DFT results

Compound, Case, Functional, Remark, net Rh gain per ALD cycle at a substrate temperature of 100 °C [atoms/nm²]
"thermal ALD of Rh on Rh(111) using sequential pulses of Rh(EtCp)(COD), O2 and CH3OH", "doses: 10 Pa for 2 s then 100 Pa for 10 s then 100 Pa for 10 s, with 5 s purges, cod: 1,5-cyclooctadiene", a mean-field microkinetic model on r²SCAN+rVV10//rev-vdW-DF2 (worse than guessing on published processes), "this model missed its lab check; the model has no sink for the precursor's carbon, so any that stays limits growth; the slab's lower magnetic state isn't used; no growth of Rh, with solid C favoured; that may be false, as this functional puts deposition too far uphill", 0.00